When an Au-for-Ga substitution in zinc-blende GaAs (charge +1, spin 3/2, about C3v symmetry, nucleus: As with 4 Ga at 2.45 to 2.46 Å, 6.17 Å from the atom with the most spin, mean of 3 alike) is calculated with r2SCAN on HSE06 geometries (remark: the ground state is unsure), the arsenic-75 quadrupolar coupling constant C$_{Q}$ is 8.64 MHz and the atomic spin population (Voronoi partitioning) is 0.038 electrons.